According to r2SCAN, an O atom (bonded to 4 In; 3.83 Å from the defect) at interstitial H (charge -1; as H on metal; nearest metals In at 1.8 Å, In at 2.1 Å, In at 2.8 Å, Ga at 3.1 Å and In at 3.2 Å) in amorphous In-Ga-Zn-O (In:Ga:Zn = 2:1:1) (remark: not checked against measurements; a learned potential made the glass; usually not the lowest form at this charge; without the cell's charged background, about 0.2 eV higher per unit of positive charge; with the core hole its sign may differ) has an initial-state O 1s binding-energy shift (relative to its element's mean in the defect-free film) of 0.01 eV and an initial-state O 1s binding-energy shift (relative to the same atom without the defect) of 0.20 eV. According to HSE06-D3(BJ)//r²SCAN+rVV10, the reaction Si2H6(g) → SiH3* + SiH3* (dissociative adsorption; SiH3 goes to the Al atom and SiH3 to the As atom) at two bonded surface atoms (bare Al and bare As) on pristine AlAs(110) (A_cell = 1.36 nm²) (remark: r2SCAN+rVV10 missed its lab check on barriers) has an activation barrier (from the adsorbed state) of 1.35 eV, a transition-state energy (relative to the separated reactants) of 0.35 eV, a reverse barrier of 1.63 eV and an overall barrier (largest rise from any state to a later one) of 1.35 eV. According to ωB97X-D3(BJ), the gas-phase abstraction MoCl4 + SiCl3 → MoCl3 + SiCl4 has a Mo-Cl distance (reacting bond in the first reactant) of 2.22 Å, a Mo-Cl Mayer bond order (reacting bond in the first reactant) of 1.12 and a Hirshfeld charge on the Mo in the first reactant of 0.61 e. According to HSE06+D3(BJ)//r²SCAN+rVV10, a 2-atom Re cluster on monolayer MoTe2 (lowest form found, unreacted with the surface) (remark: the same calculation in r2SCAN+rVV10 missed its lab check; an atom lies within the surface; includes the cost of raising sunken adatoms to the surface; rests on an intact structure that is metastable against reacting with the surface) has a binding energy per atom against isolated adatoms (positive if bound) of -2.30 eV and an energy to detach one atom as an isolated adatom of -4.61 eV. According to harmonic transition-state theory on r²SCAN+rVV10//rev-vdW-DF2, the reaction N2* → 2 N* on Si-terminated NbSi2(10-12) precovered with 5.9 N per nm² (slab cell with a surface area of 1.53 nm²) (remark: the same calculation in rev-vdW-DF2 missed its lab check on clean surfaces' barriers; the surface itself rearranges; the layer rearranges into a lower form than its reference; counts from the reactant's rearranged layer) has a log10 of the forward rate constant in s⁻¹ (200 °C) of 4.0, a log10 of the forward rate constant in s⁻¹ (300 °C) of 5.6, a log10 of the forward rate constant in s⁻¹ (400 °C) of 6.7 and a log10 of the backward rate constant in s⁻¹ (300 °C, per site at unit coverages) of -4.7. At the PBE0-D3(BJ)/SMD//B3LYP-D4 level, aqueous-phase Si–Br bond breaking induced by the HF₂⁻ ion in Si(SiH₃)₃–Br (model cluster for halogen-etched silicon) (with 2 extra explicit water molecules and 1 M etchant, via an associative route) (remark: this method missed its lab check) shows a Gibbs energy of the reactant complex relative to the separated reactants (25 °C) of 22.4 kJ/mol, a Gibbs energy of the intermediate relative to the separated reactants (adduct, 25 °C) of -8.1 kJ/mol and a Gibbs energy of the product complex relative to the separated reactants (25 °C) of -22.4 kJ/mol. At the r2SCAN level, near-interface V_N, Si₃N₄ on the polar faces of GaN (1.4 Å deep in GaN from interface 1, the Ga-polar (0001) face of GaN in contact with Si₃N₄, 4-fold Ga coordinated) (remark: one site in one model; a lower state of another sort isn't counted; the same calculation in HSE06 missed its lab check) shows an effective correlation energy U (charge 0) of 0.26 eV. According to r²SCAN+rVV10, a slab model of the antipolar orthorhombic Pbca Hf₀.₅Zr₀.₅O₂ (100) surface (free-standing, 6 cation layers) (indices based on a 10.0 × 5.2 × 5.1 Å unit cell, layered Hf/Zr ordering, 1 adsorbed HCl per face, 27 Å² surface cell) (remark: not checked against measurements) has a spacing between cation layers 1 and 2 (counted from the surface, mean of both faces) of 2.321 Å, a spacing between cation layers 2 and 3 (counted from the surface, mean of both faces) of 2.701 Å and a spacing between cation layers 3 and 4 (counted from the surface, mean of both faces) of 2.313 Å.